Calculated properties

HSE06 on r²SCAN geometries gives a Ga atom (bonded to 4 O; 3.55 Å from the defect) at an O vacancy holding two H (charge +2; as one H on metal and a hydroxyl; the missing O was bonded to 2 In, 1 Ga and 1 Zn; nearest metals In at 2.0 Å, Zn at 2.1 Å, Ga at 2.3 Å, In at 2.8 Å and Zn at 3.2 Å) in a-InGaZnO4 (remark: such values missed their lab check; a learned potential made the glass; the sign means little, as η is near 1) a nuclear quadrupole coupling constant C_Q of ⁷¹Ga of 26.0 MHz.